PBEsol run on Nb3Pd2 (I4/mmm), -3% biaxial strain in the (001) plane finished: near-Fermi-level density of states (DOS, window half-width ≈ 0.2 eV) = 0.721 states/eV per atom, energy difference ΔE with respect to the unstrained lattice = 37.88 meV per atom, average in-plane normal stress (+ tensile, − compressive) = -12.97 GPa
r²SCAN+D3(BJ) run on Sr2ScAuO6 (Fm-3m) finished: lowest zone-center optical phonon frequency (negative if imaginary) = -144.9 cm⁻¹, average high-frequency dielectric constant = 5.353, static refractive index n(0) averaged over directions = 2.314, n_e − n_o = 0.000
LDA run on CsI2 (C2/m), -2% biaxial strain in the (100) plane finished: energy difference ΔE with respect to the unstrained lattice = 3.151 meV per atom, average in-plane normal stress (+ tensile, − compressive) = -0.535 GPa
PBEsol run on Fr2CdH4 (I4/mmm), +3.6% shear strain between [001] and [110] finished: energy difference ΔE with respect to the unstrained lattice = 0.544 meV per atom, shear stress σ_s = 0.244 GPa
PBEsol run on Y4AgAl3 (I4/mmm) finished: lowest zone-center optical phonon frequency (negative if imaginary) = 49.88 cm⁻¹
MACE-MPA-0 (machine-learned potential) run on Ag2PbBr4 (C2/m), +1.5% biaxial strain in the (010) plane finished: average volume per atom = 35.7 Å³ per atom
HSE06 run on AgIn4AlSe8 (P-42m) finished: average volume per atom = 28.8 Å³ per atom
PBEsol run on Cu5Ge (R32) finished: bulk elastic modulus = 156 GPa